Calculated properties

compound; space group; case; functional; remark; electron effective mass [m_0]; measured
Zr2SOH2Br2; Pm; -; rev-vdW-DF2; -; 1.73; -
Mo2S2SeTe; -; 2D sheet, +2.4% in-plane biaxial strain; DFT-r2SCAN; -; 0.45; -
Mg4Zn3O7; R-3m, no. 166; biaxial ε_∥ = -1%, (0001) plane; DFT (LDA); -; 0.32; -
ZnAl2SnN4; Pm; -; DFT-PBEsol; -; 0.17; -
MgIn2Se2Te2; C2, no. 5; (001)-plane biaxial strain: -3.6%, cell clamped out of plane; DFT (LDA); -; 0.12; -
ordered Hf0.125Ti0.875O2; P1, no. 1; -2% [001] uniaxial strain; DFT-r2SCAN; -; 1.33; -
PbCd3S3Se; R3m, no. 160; -; N12; -; 0.28; -
Cd2Zn4S2TeSe3; Cm; -2% uniaxial strain along [001]; DFT-r2SCAN; -; 0.13; -
CdMgS2; I-42d; -; DFT-r2SCAN; -; 0.24; -
Ba2Lu2O5; Ima2, no. 46; -; PBEsol+D3(BJ); -; 0.45; -
montroydite (HgO); -; -; r2SCAN+D4; -; 1.18; -
Ba2YInAg2S2Se4; C2/m, no. 12; -; DFT-PBEsol; -; 0.18; -
Pb3STe2; Immm, no. 71; -; DFT (LDA); doubtful; 0.13; -
YHf2NbO8; I-4m2, no. 119; -; DFT-PBEsol; -; 0.74; -
Cs2NiBr5; P4/mmm, no. 123; -; r2SCAN+rVV10; doubtful; 1.42; -
ordered In0.25Sc0.75N; Imm2, no. 44; using the GaSc3N4 cell parameters; DFT-PBEsol; -; 0.57; -
ordered Sr0.25Ca0.75Po; Pm-3m, no. 221; -; DFT-PBEsol; -; 0.33; -
Al2STe2; Imm2; -; SCAN; -; 0.37; -
SiH3F2NOS; P-1, no. 2; under 0.5 GPa pressure; rVV10; -; 1.11; -
C2H12N12O4; C2/c; at 2 GPa; rVV10; doubtful: two programs disagree under rVV10; 8.53; -
wurtzite CdSe; -; +1.2% [1-100] uniaxial strain; DFT-r2SCAN; -; 0.10; unstrained CdSe (wurtzite, P63mc): electron mass 0.13 m_e (300 K)
LuGaO3; Imma, no. 74; -; DFT-r2SCAN; -; 0.39; -
coesite (SiO2); C2/c; -2.4% uniaxial strain along [001], other dimensions held; DFT-PBEsol; -; 0.47; SiO2 (amorphous): electron mass 0.5 m_e (film, tunnelling effective mass, thermally grown thin oxide, Fowler-Nordheim tunnelling)
PdSiSe3; C2/m, no. 12; +1% [100] uniaxial strain; rev-vdW-DF2; -; 0.32; -
Pt3S5Se; R3; on the lattice of Mo3S5Se; rev-vdW-DF2; -; 0.43; -
Li4Sr4Bi3Sb; I4mm, no. 107; +0.75% [100] uniaxial strain; DFT-PBEsol; doubtful; 0.15; -
TlYbS2; P63/mmc, no. 194; -; MS2; -; 0.39; -
B4NPAs2; P-4m2, no. 115; -; SCAN; -; 0.32; -
ZnGa2SnN4; Pm, no. 6; -; DFT-PBEsol; doubtful: the gap is so narrow that the bands may be inverted; 0.07; -
InAl2As3; Cc, no. 9; -; DFT-PBEsol; -; 0.07; -
Au3Bi3Te5Se; Cm; -; DFT-r2SCAN; doubtful: the gap is so narrow that the bands may be inverted; 0.15; -
1T-PtS2; P-3m1; +6.75% shear strain between [11-20] and [0001]; r2SCAN+D3(BJ); -; 0.29; -